- gas-phase protolysis MoCp2Cl2 + N2H4 → Mo(NH2NH)CpCl2 + CpH: ωB97X-D3(BJ) transition-state entropy at 298 K and 1 bar relative to the separated reactants, triplet path, step 2 of 2 -149.4 J/(mol K), zero-point contribution to the transition-state enthalpy relative to the separated reactants, triplet path, step 2 of 2 -15.6 kJ mol⁻¹
- gas-phase ligand exchange TaH3Cp2 + AlH3 → TaH4Cp + AlH2Cp: ωB97X-D3(BJ) S(TS) − ΣS(isolated starting reactants) at 298 K and 1 bar for step 1 of 2 on the singlet path -148.9 J/(mol K), ZPE(TS) − ΣZPE(separated reactants) for step 1 of 2 on the singlet path 10.2 kJ mol⁻¹
- metathesis reaction RuHF4 + AlH3 → RuH2F3 + AlH2F in the gas phase: ωB97X-D3(BJ) (ωB97X-V for some structures) transition-state entropy at 298 K and 1 bar (relative to the separated reactants, quartet path) -144.5 J/(mol K), zero-point contribution to the transition-state enthalpy (relative to the separated reactants, quartet path) 9.3 kJ/mol
- the gas-phase oxidative addition Rh(EtCp) + CH4 → RhH(EtCp)(CH3): ωB97X-D3(BJ) S(TS) − ΣS(isolated starting reactants) at 298 K and 1 bar for step 2 of 2 on the singlet path -151.4 J/(mol K), ZPE(TS) − ΣZPE(separated reactants) for step 2 of 2 on the singlet path -2.4 kJ mol⁻¹
- gas-phase ligand exchange Co(EtCp)2 + AlH3 → CoH(EtCp) + AlH2(EtCp): ωB97X-D3(BJ) transition-state entropy at 298 K and 1 bar (relative to the separated reactants, doublet path, step 2 of 2) -161.0 J/(mol K), zero-point contribution to the transition-state enthalpy (relative to the separated reactants, doublet path, step 2 of 2) 11.6 kJ/mol
- metathesis reaction WO(CH3)3F + Al(CH3)3 → WO(CH3)4 + Al(CH3)2F in the gas phase: ωB97X-D3(BJ) S(TS) − ΣS(isolated starting reactants) at 298 K and 1 bar for step 2 of 2 on the singlet path -188.6 J/(mol K), ZPE(TS) − ΣZPE(separated reactants) for step 2 of 2 on the singlet path 7.5 kJ mol⁻¹
- the gas-phase oxidative addition Rh(hfac)(CO) + CH4 → RhH(hfac)(CH3)(CO), hfac: hexafluoroacetylacetonate: ωB97X-D3(BJ) S(TS) − ΣS(isolated starting reactants) at 298 K and 1 bar for step 2 of 2 on the singlet path -138.3 J/(mol K), ZPE(TS) − ΣZPE(separated reactants) for step 2 of 2 on the singlet path -0.1 kJ mol⁻¹
- gas-phase abstraction Ir(acac)(CO)2 + O → Ir(CH3C(O)CHC(CH2)O)(CO)2 + OH, acac: acetylacetonate: ωB97X-D3(BJ) transition-state entropy at 298 K and 1 bar relative to the separated reactants, triplet path, step 1 of 2 -111.8 J/(mol K), zero-point contribution to the transition-state enthalpy relative to the separated reactants, triplet path, step 1 of 2 -15.9 kJ mol⁻¹
- RhCl(PF3) + SiHCl3 → RhH(SiCl3)Cl(PF3) (gas phase, oxidative addition): ωB97X-D3(BJ) transition-state entropy at 298 K and 1 bar relative to the separated reactants, triplet path, step 2 of 2 -161.6 J/(mol K), zero-point contribution to the transition-state enthalpy relative to the separated reactants, triplet path, step 2 of 2 -6.3 kJ mol⁻¹
- metathesis reaction ZrF4 + BCl3 → ZrClF3 + BCl2F in the gas phase: ωB97X-D3(BJ) S(TS) − ΣS(isolated starting reactants) at 298 K and 1 bar for step 2 of 2 on the singlet path -155.9 J/(mol K), ZPE(TS) − ΣZPE(separated reactants) for step 2 of 2 on the singlet path 2.8 kJ mol⁻¹
- gas-phase ligand exchange Sc(MeCp)3 + Al(CH3)3 → Sc(MeCp)2(CH3) + Al(MeCp)(CH3)2: ωB97X-D3(BJ) S(TS) − ΣS(isolated starting reactants) at 298 K and 1 bar for step 1 of 2 on the singlet path -195.9 J/(mol K), ZPE(TS) − ΣZPE(separated reactants) for step 1 of 2 on the singlet path 8.1 kJ mol⁻¹
- gas-phase ligand exchange Ti(N(CH3)2)3Cp + AlH3 → TiH(N(CH3)2)3 + AlH2Cp: ωB97X-D3(BJ) S(TS) − ΣS(isolated starting reactants) at 298 K and 1 bar for step 1 of 2 on the singlet path -166.2 J/(mol K), ZPE(TS) − ΣZPE(separated reactants) for step 1 of 2 on the singlet path 9.3 kJ mol⁻¹
- the gas-phase reaction Hf(CH3O)3Cp + Si(OH)3(Si(OH)3) → Hf(Si(OH)3)(CH3O)2Cp + Si(OH)3(OCH3), second reactant: a molecular model of an oxygen vacancy, which is an Si-Si bond; surface modeled: silica: ωB97X-D3(BJ) (remark: another of the model's groups binds in the highest saddle, which may lie too low) S(TS) − ΣS(isolated starting reactants) at 298 K and 1 bar for step 1 of 2 on the singlet path -261.9 J/(mol K), ZPE(TS) − ΣZPE(separated reactants) for step 1 of 2 on the singlet path 14.7 kJ mol⁻¹
- the gas-phase ligand exchange TaI5 + TiCl4 → TaClI4 + TiCl3I: ωB97X-D3(BJ) S(TS) − ΣS(isolated starting reactants) at 298 K and 1 bar for step 2 of 2 on the singlet path -184.5 J/(mol K), ZPE(TS) − ΣZPE(separated reactants) for step 2 of 2 on the singlet path 2.2 kJ mol⁻¹
- gas-phase protolysis Pt(CH3)3Cp + HI → Pt(CH3)2CpI + CH4: ωB97X-D3(BJ) S(TS) − ΣS(isolated starting reactants) at 298 K and 1 bar for step 2 of 2 on the singlet path -153.6 J/(mol K), ZPE(TS) − ΣZPE(separated reactants) for step 2 of 2 on the singlet path 14.8 kJ mol⁻¹